DSH run on MgZnSeTe in Cc, monoclinic finished: computed smallest direct gap = 3.263 eV
HSE06 run on RbKZrF6 in P312 finished: computed smallest direct gap = 9.052 eV